Simulation summary

Compound & Case & Theory & Remark & Base-10 logarithm of the per-site net rate in s⁻¹ at 150 °C, assuming no competing reactions & Base-10 logarithm of the per-site net rate in s⁻¹ at 250 °C, assuming no competing reactions & Base-10 logarithm of the per-site net rate in s⁻¹ at 350 °C, assuming no competing reactions \\
\hline
amorphous SiO$_2$ with 4.1 OH/nm² & reaction [C4H9O3P]H* + Hf(NEtMe)4 → [C4H9O3P]Hf(NEtMe)3* + HNEtMe (Hf(NEtMe)4 = tetrakis(ethylmethylamido)hafnium) at a full inhibitor layer of butylphosphonic acid (bound by BuPO3H2 + OH* → PC4H10O3* + H2O; 3.4 per nm²), less one molecule per cell,, cell footprint 1.45 nm², gas pressure set to 10 Pa & transition-state theory on HSE06-D3(BJ)//r²SCAN+rVV10 & not checked against measurements; a chelated product may be lower; an upper limit; one patch of a glass that a learned potential made; the slab has a lower form; with estimated vibrations & 4.1 & 4.1 & 4.0 \\